Simulation summary

We ran PBE on a neutral vacant Cd site (site 1 of 2) in CdZn2S3 (R3) (supercell size: 24 atoms) and found that its mean outward displacement of first-shell atoms from the defect site is -0.122 Å and its largest displacement of a host atom is 0.145 Å. When a freestanding sheet of La2GeBr2 (R-3m) (3-layer) is calculated with PET-OMAD-S+D3(BJ) (machine-learned potential), the cleaving energy is 0.4 J m⁻². We ran HSE06 on Cl at the S position in Al2CS (R3m) (1 out of 7) and found that its theoretical widest DOS gap near the Fermi level E_F is 1.505 eV and its theoretical gap between the highest occupied and lowest unoccupied levels is 0.000 eV. We ran PBE on a (11-20)-oriented Al2CTe surface (R3m) (5.5 Å thick film) and found that its surface formation energy is 0.7 J m⁻².